DD-PBE0 on HSE06 geometries run on zinc-blende Si₀.₅Ge₀.₅ (space group F4̄3m), substitutional Pd impurity at the Si site, an ordered alloy, charge -1, spin 1/2, about C1 symmetry, nucleus: Pd with 4 Ge at 2.39 to 2.42 Å, part of the defect and with the most spin (remark: transition-metal guests' couplings missed their lab check; not the lowest state that a search found; the ground state is unsure; sensitive to the k-mesh; the orbital term is left out, and may be large) finished: isotropic ¹⁰⁵Pd hyperfine coupling a = 7.18 MHz, anisotropic hyperfine parameter b for ¹⁰⁵Pd (A∥ = a + 2b) = -18.5 MHz